Simulation summary

## BaAuSi (P-6m2, #187)
GGA-PBEsol results
near-Fermi-level density of states (DOS, window half-width ≈ 0.2 eV): 0.768 states/eV per atom
average v_F: 3.977 10⁵ m/s
direction-averaged Drude plasma frequency: 4.386 eV
in-plane Drude plasma frequency: 5.257 eV
c-axis Drude plasma frequency: 1.562 eV
ρ_0λ averaged over transport directions: 16.07 10⁻¹⁶ Ω m²

## Y6Co4NiPd (I4/mmm, #139)
GGA-PBEsol results
alloy formation enthalpy from the P4/mmm parent compounds Y3Co2Ni and Y3Co2Pd: 4.761 meV atom⁻¹
ν (Hill average): 0.302
aggregate compressional wave velocity V_P: 4.668 km/s
polycrystalline shear wave velocity: 2.484 km/s
Debye temperature derived from elastic moduli: 312.2 K